Relaxed structures from a DFT study of these cases:
- cleavage on the (10-10) plane of Ti2AlC (P63/mmc); MAX-phase structure
- the (10-10) surface of Ti2AlC (P63/mmc); MAX-phase structure, a corrugated cut whose sides interlock by 0.88 Å, with Al outermost on both sides

They can include metastable forms, forms that only their symmetry keeps from distorting, and reference structures, such as a clean host or a free molecule. Many lattices were held, and may come from another functional. Learned potentials proposed many of the starting structures, and made any amorphous part.

A slab (12 Al, 12 C and 24 Ti atoms), relaxed in r2SCAN with the first 13 atoms held:
48
Lattice="3.0546 0 0 0 13.7123 0 0 0 28.4" pbc="T T F"
C 1.527 0 12.423
C 1.527 6.856 12.423
Ti 0 1.145 13.304
Ti 0 5.711 13.304
Al 0 10.284 13.304
Al 1.527 3.428 14.186
Ti 1.527 8.001 14.186
Ti 1.527 12.567 14.186
C 0 0 15.068
C 0 6.856 15.068
Ti 1.527 1.145 15.95
Ti 1.527 5.711 15.95
Al 1.527 10.284 15.95
Ti 0 8.133 6.486
Ti 0 12.435 6.486
C 1.527 6.904 7.019
C 1.527 13.665 7.019
Ti 0 1.077 7.986
Ti 0 5.779 7.986
Al 0 10.284 8.288
Al 1.527 3.428 8.935
Ti 1.527 8.023 8.923
Ti 1.527 12.546 8.923
C 0 0.016 9.777
C 0 6.841 9.777
Ti 1.527 1.142 10.64
Ti 1.527 5.714 10.64
Al 1.527 10.284 10.74
Al 0 3.428 11.515
Ti 0 7.992 11.535
Ti 0 12.577 11.535
Al 0 3.428 16.775
Ti 0 7.99 16.84
Ti 0 12.579 16.84
C 1.527 0.006 17.711
C 1.527 6.85 17.711
Ti 0 1.179 18.58
Ti 0 5.678 18.58
Al 0 10.284 18.56
Al 1.527 3.428 19.36
Ti 1.527 7.943 19.499
Ti 1.527 12.625 19.499
C 0 0.056 20.419
C 0 6.8 20.419
Al 1.527 10.284 20.946
Ti 1.527 1.197 21.139
Ti 1.527 5.659 21.139
Al 0 3.428 21.788

A slab (12 Al, 12 C and 24 Ti atoms), relaxed in r2SCAN with the first 14 atoms held:
48
Lattice="3.0546 0 0 0 13.7123 0 0 0 30.1" pbc="T T F"
Ti 0 1.145 13.304
Ti 0 5.711 13.304
Al 0 10.284 13.304
Al 1.527 3.428 14.186
Ti 1.527 8.001 14.186
Ti 1.527 12.567 14.186
C 0 0 15.068
C 0 6.856 15.068
Ti 1.527 1.145 15.95
Ti 1.527 5.711 15.95
Al 1.527 10.284 15.95
Al 0 3.428 16.832
Ti 0 8.001 16.832
Ti 0 12.567 16.832
Ti 0 12.546 6.515
C 1.527 0.044 7.034
Ti 0 1.123 8.035
Al 0 10.281 8.21
Ti 1.527 12.56 8.909
Ti 1.527 8.087 8.987
Al 1.527 3.339 9.084
C 0 6.934 9.709
C 0 -0.001 9.8
Ti 1.527 5.764 10.602
Ti 1.527 1.113 10.686
Al 1.527 10.3 10.721
Al 0 3.444 11.524
Ti 0 8.023 11.555
Ti 0 12.56 11.553
C 1.527 6.849 12.413
C 1.527 13.701 12.438
C 1.527 6.845 17.697
C 1.527 13.705 17.723
Ti 0 1.167 18.581
Ti 0 5.704 18.583
Al 0 10.301 18.612
Al 1.527 3.444 19.415
Ti 1.527 7.969 19.45
Ti 1.527 12.621 19.534
C 0 6.855 20.336
C 0 0.078 20.427
Ti 1.527 1.231 21.149
Al 1.527 10.196 21.052
Ti 1.527 5.704 21.227
Al 0 3.425 21.926
Ti 0 7.979 22.101
C 1.527 6.9 23.102
Ti 0 5.689 23.621

A slab (12 Al, 12 C and 24 Ti atoms), relaxed in r2SCAN with the first 13 atoms held:
48
Lattice="3.0546 0 0 0 13.7123 0 0 0 28.4" pbc="T T F"
C 1.528 0 12.423
C 1.528 6.856 12.423
Ti 0.001 1.145 13.304
Ti 0.001 5.71 13.304
Al 0.001 10.284 13.304
Al 1.528 3.428 14.186
Ti 1.528 8.001 14.186
Ti 1.528 12.567 14.186
C 0.001 0 15.068
C 0.001 6.856 15.068
Ti 1.528 1.145 15.95
Ti 1.528 5.71 15.95
Al 1.528 10.284 15.95
Ti 0.001 8.164 6.492
Ti 0.001 12.403 6.492
C 1.528 6.93 7.018
C 1.528 13.638 7.018
Ti 0.001 1.059 7.978
Ti 0.001 5.796 7.978
Al 0.001 10.284 8.314
Al 1.528 3.428 8.92
Ti 1.528 8.027 8.932
Ti 1.528 12.541 8.932
C 0.001 0.016 9.779
C 0.001 6.839 9.779
Ti 1.528 1.145 10.638
Ti 1.528 5.711 10.638
Al 1.528 10.284 10.754
Al 0.001 3.428 11.514
Ti 0.001 7.991 11.538
Ti 0.001 12.576 11.538
Al 0.001 3.428 16.8
Ti 0.001 7.985 16.821
Ti 0.001 12.582 16.821
C 1.528 6.886 17.733
C 1.528 13.681 17.733
Al 0.001 10.284 18.317
Ti 0.001 1.12 18.616
Ti 0.001 5.735 18.616
Al 1.528 3.428 19.334
Ti 1.528 8.057 19.535
Ti 1.528 12.511 19.535
C 0.001 6.891 20.458
C 0.001 13.677 20.458
Al 0.001 10.284 20.846
Ti 1.528 1.138 21.128
Ti 1.528 5.717 21.128
Al 0.001 3.428 21.714

A slab (12 Al, 12 C and 24 Ti atoms, net moment 1.3 μB), relaxed in r2SCAN with the first 10 atoms held:
48
Lattice="3.0546 0 0 0 13.7123 0 0 0 29.3" pbc="T T F"
C 0 0 13.304
C 0 6.856 13.304
Ti 1.527 1.145 14.186
Ti 1.527 5.711 14.186
Al 1.527 10.284 14.186
Al 0 3.428 15.068
Ti 0 8.001 15.068
Ti 0 12.567 15.068
C 1.527 0 15.95
C 1.527 6.856 15.95
Al 0 10.284 6.668
Ti 1.527 8 7.264
Ti 1.527 12.568 7.264
C 0 0.066 7.945
C 0 6.791 7.945
Ti 1.527 1.143 8.913
Ti 1.527 5.713 8.913
Al 1.527 10.284 9.036
Ti 0 8.01 9.766
Ti 0 12.558 9.766
Al 0 3.428 9.883
C 1.527 0.003 10.657
C 1.527 6.853 10.657
Ti 0 1.135 11.533
Ti 0 5.721 11.533
Al 0 10.284 11.574
Al 1.527 3.428 12.407
Ti 1.527 7.999 12.418
Ti 1.527 12.57 12.418
Ti 0 1.143 16.836
Ti 0 5.714 16.836
Al 0 10.284 16.847
Al 1.527 3.428 17.68
Ti 1.527 7.991 17.721
Ti 1.527 12.577 17.721
C 0 6.86 18.597
C 0 13.709 18.597
Al 1.527 10.284 19.371
Ti 1.527 1.154 19.488
Ti 1.527 5.702 19.488
Al 0 3.428 20.218
Ti 0 7.999 20.341
Ti 0 12.569 20.341
C 1.527 6.922 21.309
C 1.527 13.647 21.309
Ti 0 1.144 21.99
Ti 0 5.712 21.99
Al 1.527 3.428 22.586

A slab (12 Al, 12 C and 24 Ti atoms), relaxed in r2SCAN with the first 10 atoms held:
48
Lattice="3.0546 0 0 0 13.7123 0 0 0 29.3" pbc="T T F"
C 0 0 13.304
C 0 6.856 13.304
Ti 1.528 1.145 14.186
Ti 1.528 5.711 14.186
Al 1.528 10.284 14.186
Al 0 3.428 15.068
Ti 0 8.001 15.068
Ti 0 12.567 15.068
C 1.528 0 15.95
C 1.528 6.856 15.95
Al 0 10.284 6.664
Ti 1.528 8.003 7.265
Ti 1.528 12.565 7.265
C 0 0.061 7.945
C 0 6.794 7.945
Ti 1.528 1.142 8.912
Ti 1.528 5.714 8.912
Al 1.528 10.284 9.032
Ti 0 8.01 9.768
Ti 0 12.557 9.768
Al 0 3.428 9.882
C 1.528 0.003 10.657
C 1.528 6.852 10.657
Ti 0 1.135 11.533
Ti 0 5.721 11.533
Al 0 10.284 11.575
Al 1.528 3.428 12.406
Ti 1.528 7.998 12.418
Ti 1.528 12.569 12.418
Ti 0 1.142 16.836
Ti 0 5.713 16.836
Al 0 10.284 16.848
Al 1.528 3.428 17.68
Ti 1.528 7.991 17.721
Ti 1.528 12.577 17.721
C 0 6.859 18.597
C 0 13.708 18.597
Al 1.528 10.284 19.372
Ti 1.528 1.154 19.486
Ti 1.528 5.701 19.486
Al 0 3.428 20.222
Ti 0 7.998 20.342
Ti 0 12.57 20.342
C 1.528 6.918 21.309
C 1.528 13.65 21.309
Ti 0 1.147 21.99
Ti 0 5.709 21.99
Al 1.528 3.428 22.59
